{"formula": "Al₄CuRu", "sg": "Cmmm", "case": "-1% biaxial strain in the (100) plane", "xc": "PET-MAD-S 1.6 (machine-learned potential)", "total energy per atom referenced to zero strain [meV atom⁻¹]": 2.321, "direction-averaged in-plane stress σ_ip (positive for tension) [GPa]": -2.664}
{"formula": "VMnBa₂O₆", "sg": "P4/mmm", "xc": "GGA-PBEsol", "second-order elastic constant C13 [GPa]": 109.8, "second-order elastic constant C33 [GPa]": 279.0, "second-order elastic constant C44 [GPa]": 131.2, "largest single-site spin moment (m_max) [μ_B]": 2.622}
{"formula": "Ba2TiRuO6", "sg": "Pmm2", "xc": "DFT-LDA", "density of states within about 0.2 eV of the Fermi energy [states/eV per atom]": 0.384, "largest single-site spin moment (m_max) [μ_B]": 0.003}
{"formula": "Tl₂Pt₁₀AsP", "sg": "Pmmm", "case": "-2.4% uniaxial strain along [100]", "xc": "GGA-PBEsol", "longest Pt–X distance (X = first-shell neighbor) [angstrom]": 2.978, "mean ε_trans [%]": 1.060}